First-principles data

PET-MAD-S 1.6 (machine-learned potential) predicts that the point defect Y_Rh in TiRh3 intermetallic [Pm-3m, cubic] (1 in 24) has a substitution energy of 1.05 eV.
DFT (PBEsol) predicts that the (1 1 0) surface plane of La5Ag4Al intermetallic [P4/mmm, tetragonal] (10.6 Å film) has a work function of 2.85 eV.